When RuO4 adsorbed on a full inhibitor layer of trimethoxy(phenyl)silane (bound by SiPh(OMe)3 + H* → SiC8H11O2* + CH4O; 2.1 per nm²) on amorphous SiO2 with 4.1×10¹⁴ OH/cm² (surface cell area 1.45 nm²) is calculated with HSE06-D3(BJ)//r²SCAN+rVV10 (remark: not checked against measurements; one patch of a glass that a learned potential made; the slab has a lower form), the adsorption energy for molecular (undissociated) adsorption, negative if favourable is -0.55 eV.
We ran DFT (r2SCAN) on an H atom (neighbours In at 1.77 Å (which has 5 O); nearest O at 2.44 and 2.62 Å) at an O vacancy holding one H (charge 0; as H on metal; the missing O was bonded to 1 In, 1 Ga and 2 Zn; nearest metals Ga at 1.8 Å, Zn at 2.1 Å, In at 2.4 Å, Zn at 2.5 Å and Ga at 3.5 Å) in amorphous InGaZnO4 (cooled at 3 K/ps) (remark: not checked against measurements; a learned potential made the glass; it may ionize in a larger cell; this form is never the stable one in HSE06) and found that its A_iso(¹H) is 72.8 MHz, its weakest principal hyperfine coupling to the hydrogen-1 nucleus is 69.3 MHz, its ¹H A-tensor principal value (middle by absolute value) is 70.0 MHz and its largest-magnitude principal value of the ¹H hyperfine tensor is 79.0 MHz.